crystal & space group & system & functional & nearest-neighbor distance of Re in the bulk [Å] & Löwdin charge of Re in the bulk [e] \\
\hline
Cu & Fm-3m & Re on Cu's site at the 1/2⟨110⟩ edge dislocation, Burgers vector 1/2⟨110⟩, line along ⟨112⟩, glide plane (111), one defect per 8.7 Å of line & GGA-PBEsol & 2.55 & -0.59 \\
Mo & Im$\bar{3}$m & substitutional Re on the Mo site at the 1/2⟨111⟩ screw dislocation, 1/2⟨111⟩ dislocation, line along ⟨111⟩, one defect every 8.1 Å along the dislocation & GGA-PBEsol & 2.7 & 0.18 \\